With LDA, we obtain for Mo4Cr3AlNb8 (space group No. 221) a DOS within ~0.4 eV of E_F of 0.940 states/eV per atom.

With SOGGA, we obtain for Nb11Ru (space group Immm) a DOS within ~0.4 eV of E_F of 1.077 states/eV per atom.

With HSE06+D3(BJ), we obtain for Pt4HfTe10 (space group No. 12) (at 3 GPa) a DOS within ~0.4 eV of E_F of 0.259 states/eV per atom.

With r²SCAN, we obtain for PtCoSi4 (space group R-3m) a DOS within ~0.4 eV of E_F of 0.206 states/eV per atom.

Calculations on Ta2TiO6 (space group C2/m) (C2/m order with 33% unlike pairs) with PBEsol yield a DOS within ~0.4 eV of E_F of 0.401 states/eV per atom, a near-E_F spin polarization of 6.81 % and a largest on-site spin moment of 0.260 μ_B.

With r2SCAN+rVV10+SOC, we obtain for Ir7CoRu4 (space group No. 5) (-3.6% uniaxial strain along [010], other dimensions held) a DOS within ~0.4 eV of E_F of 0.906 states/eV per atom.

With HSE06+D3(BJ), we obtain for NbTe2 (space group No. 187) (-1% uniaxial strain along [1-100]) a DOS within ~0.4 eV of E_F of 0.590 states/eV per atom, an E_strained − E_unstrained of 0.915 meV/atom and a σ (uniaxial, tension positive) of -1.232 GPa.

With PBEsol, we obtain for Heusler MnNi2Sb a DOS within ~0.4 eV of E_F of 0.571 states/eV per atom, a near-E_F spin polarization of -10.32 % and a largest on-site spin moment of 3.448 μ_B.

With r²SCAN, we obtain for GaAlNi10As2 (space group No. 139) (remark: doubtful: the average over energy may be far from the value at the Fermi level itself, and can even change the other way) a DOS within ~0.4 eV of E_F of 0.396 states/eV per atom.

With r²SCAN, we obtain for Ti6ZrC2N5 (space group No. 8) (-1% uniaxial strain along [010]) a DOS within ~0.4 eV of E_F of 0.333 states/eV per atom, an E_strained − E_unstrained of 1.681 meV/atom and a σ (uniaxial, tension positive) of -5.545 GPa.

Calculations on Zn2Ir4TiHf (space group No. 119) with OFR2 yield a DOS within ~0.4 eV of E_F of 0.415 states/eV per atom.

Calculations on V6PdPtSi4 (space group No. 6) (-3% uniaxial strain along [010], other dimensions held) with HSE06 yield a DOS within ~0.4 eV of E_F of 0.413 states/eV per atom, an E_strained − E_unstrained of 12.55 meV/atom and a σ (uniaxial, tension positive) of -10.27 GPa.

Calculations on V2Mo3ZrN6 (space group No. 156) with vdW-DF2 yield a DOS within ~0.4 eV of E_F of 0.535 states/eV per atom.

With r²SCAN, we obtain for LaY2O4 (space group Cmcm) (+1.5% biaxial strain in the (001) plane) (remark: doubtful: the average over energy may be far from the value at the Fermi level itself, and can even change the other way) a DOS within ~0.4 eV of E_F of 0.249 states/eV per atom.

With vdW-DF3-opt1, we obtain for Nb2SSeTe2 (space group No. 156) (P3m1 order with 31% unlike pairs) a DOS within ~0.4 eV of E_F of 0.768 states/eV per atom.

Calculations on Ga12Zr (space group No. 225) with r2SCAN+rVV10+SOC yield a DOS within ~0.4 eV of E_F of 0.390 states/eV per atom.

Calculations on BaPb3 (space group R-3m) (+1.6% biaxial strain in the (0001) plane) with PBEsol+D3 yield a DOS within ~0.4 eV of E_F of 0.519 states/eV per atom.

Calculations on ordered TaTe0.25S1.75 (space group No. 160) with r2SCAN+rVV10 yield a DOS within ~0.4 eV of E_F of 0.522 states/eV per atom.

Calculations on GaFeMnW (space group No. 111) with r²SCAN yield a DOS within ~0.4 eV of E_F of 0.363 states/eV per atom and a total energy with respect to the F-43m-ordered phase of 53.59 meV/atom.

Calculations on Ru5Ni2Ge4 (space group P3m1) with PBEsol yield a DOS within ~0.4 eV of E_F of 0.773 states/eV per atom.

Calculations on Sn3Ag3Y3SrBa2 (space group No. 44) with LDA yield a DOS within ~0.4 eV of E_F of 0.612 states/eV per atom.

Calculations on WPO4F (space group No. 15) (+1% biaxial strain in the (001) plane) with r²SCAN yield a DOS within ~0.4 eV of E_F of 0.683 states/eV per atom, an E_strained − E_unstrained of 0.783 meV/atom and a mean in-plane stress σ_∥ (positive = tensile) of 1.280 GPa.

With HSE12, we obtain for TiTaNbHfC4 (space group No. 2) (-1.6% biaxial strain in the (100) plane) a DOS within ~0.4 eV of E_F of 0.211 states/eV per atom.

With mBEEF, we obtain for PtCr3N (space group No. 115) a DOS within ~0.4 eV of E_F of 0.694 states/eV per atom and a largest on-site spin moment of 2.659 μ_B.